* HfRu2IrO8 in Pmmm, +4.5% biaxial strain in the (100) plane, other dimensions held: DFT-PBE mean NN distance 2.051 Å, minimum first-shell coordination distance d_min of Ir 2.058 Å, longest Ir bond length in the first coordination shell 2.064 Å
* ordered SnS₀.₂Se₀.₈ in R3̄m, +1% biaxial strain parallel to (0001), zero out-of-plane strain: DFT-PBEsol mean NN distance 2.965 Å, minimum first-shell coordination distance d_min of Sn 2.909 Å, longest Sn bond length in the first coordination shell 2.990 Å
* ordered W₀.₂₅Mo₀.₇₅S₂ in Pmm2, +1.8% [100]/[010] shear strain: PBE+D3(BJ) mean NN distance 2.400 Å, minimum first-shell coordination distance d_min of W 2.399 Å, longest W bond length in the first coordination shell 2.406 Å
* Ti₆BC₃ in Amm2, keeping the Mo₆BC₃ lattice: DFT-r2SCAN mean NN distance 2.238 Å, Ti-site bond distance averaged over the first neighbor shell 2.424 Å
* ordered AlAs₀.₇₅Sb₀.₂₅ in R3m, +2% biaxial strain parallel to (0001), zero out-of-plane strain: DFT-PBE mean NN distance 2.526 Å, minimum first-shell coordination distance d_min of Sb 2.641 Å, longest Sb bond length in the first coordination shell 2.703 Å
* HfVSe₂Te₂, atomically thin sheet: DFT-PBEsol mean NN distance 2.603 Å, thickness excluding van der Waals radii 3.421 Å, unit-cell parameter a 3.627 Å, b lattice parameter 6.237 Å, average distance from the V site to its 6 nearest neighbors 2.628 Å
* GeZnO₂ in P2₁/m, keeping the SnZnO₂ lattice: rVV10 mean NN distance 2.054 Å, average distance from the Ge site to its 4 nearest neighbors 2.110 Å
* TeMoO6, sheet, on the lattice of WMoO6: DFT-PBE mean NN distance 1.828 Å, thickness excluding van der Waals radii 6.629 Å, average distance from the Te site to its 5 nearest neighbors 1.951 Å